Q: What does HSE06 hybrid DFT give for Zr_{C} in C (carbon) (Fd-3m) (charge -1, spin 1/2, about D2d symmetry, nucleus: C with 3 C at 1.48 to 1.49 Å and 1 Zr at 1.93 Å, 1.93 Å from the atom with the most spin, mean of 4 alike)?
A: The isotropic ¹³C hyperfine coupling a is -9.41 MHz, the axial ¹³C hyperfine coupling b (A∥ = a + 2b) is -0.55 MHz, the net spin on the atom (in its Voronoi cell) is 0.026 electrons, the net s spin on the atom (in its PAW sphere) is -0.001 electrons and the net p spin on the atom (in its PAW sphere) is -0.009 electrons.

Q: What does DD-PBE0 on HSE06 geometries give for an aluminum-on-silicon substitution adjacent to a vanadium-on-silicon substitution in 4H-carborundum (4H polytype, charge -1, spin 1/2, on the hexagonal site of Si and the quasi-cubic site of Si, about Cs symmetry, nucleus: C with 2 Si at 1.84 Å, 1 V at 1.92 Å and 1 Al at 2.00 Å, 1.92 Å from the atom with the most spin)?
A: The isotropic ¹³C hyperfine coupling a is -20.2 MHz, the axial ¹³C hyperfine coupling b (A∥ = a + 2b) is -2.15 MHz and the net spin on the atom (in its Voronoi cell) is -0.021 electrons.

Q: What does PBEsol on HSE06 geometries give for C_{O}-Cu_{i} in monoclinic hafnium(IV) oxide (P21/c) (charge 0, spin 1/2, on the O site with 4 Hf at a mean 2.20 Å, about C1 symmetry, nucleus: C with 1 Cu at 1.87 Å and 4 Hf at 2.20 to 2.33 Å, part of the defect and with the most spin)?
A: The isotropic ¹³C hyperfine coupling a is 34.8 MHz, the axial ¹³C hyperfine coupling b (A∥ = a + 2b) is 46.8 MHz and the net spin on the atom (in its Voronoi cell) is 0.546 electrons.